HfZrO$_{4}$ (Pc, #7), Sc-Sc pair (Sc$_{\mathrm{Hf}}$–Sc$_{\mathrm{Hf}}$), polar orthorhombic phase, Hf and Zr in alternate (001) planes, charge -1, spin 1/2, about C1 symmetry, nucleus: Sc with 7 O at 2.11 to 2.31 Å, part of the defect, 2.15 Å from the atom with the most spin
functional: r2SCAN on HSE06 geometries
remark: transition-metal guests' couplings missed their lab check; this charge is never the stable one
isotropic ⁴⁵Sc hyperfine coupling a: -18.3 MHz
axial ⁴⁵Sc hyperfine coupling b (A∥ = a + 2b): -0.27 MHz

m-HfO$_{2}$, C-Sc pair (C$_{\mathrm{O}}$–Sc$_{\mathrm{Hf}}$), charge +1, spin 1, on the O site with 3 Hf at a mean 2.08 Å, about C1 symmetry, nucleus: Sc with 6 O at 2.06 to 2.19 Å and 1 C at 2.31 Å, part of the defect, 2.31 Å from the atom with the most spin
functional: PBEsol on HSE06 geometries
remark: transition-metal guests' couplings missed their lab check; the ground state is unsure
isotropic ⁴⁵Sc hyperfine coupling a: 5.67 MHz
axial ⁴⁵Sc hyperfine coupling b (A∥ = a + 2b): 7.43 MHz